First-principles data

Calculations on Y$_\text{Si}$ in 4H-silicon carbide (4H polytype, charge 0, spin 1/2, on the quasi-cubic site of Si, about Cs symmetry, nucleus: Si with 4 C at 1.86 to 1.91 Å, 1.88 Å from the atom with the most spin, mean of 3 alike) with r²SCAN on HSE06 geometries (remark: the isotropic part lacks core polarization) yield an isotropic ²⁹Si hyperfine coupling a of 22.5 MHz and an axial ²⁹Si hyperfine coupling b (A∥ = a + 2b) of 0.61 MHz.
With DD-PBE0 on HSE06 geometries, we obtain for the Sn$_\text{Si}$-H$_\text{i}$ complex in diamond cubic silicon (space group Fd-3m) (charge 0, spin 1/2, about C3v symmetry, nucleus: Si with 4 Si at 2.34 to 2.37 Å and 1 H at 2.49 Å, 5.85 Å from the atom with the most spin, mean of 3 alike) (remark: this charge is never the stable one; sensitive to the k-mesh; the isotropic part lacks core polarization) an isotropic ²⁹Si hyperfine coupling a of -1.04 MHz and an axial ²⁹Si hyperfine coupling b (A∥ = a + 2b) of -3.19 MHz.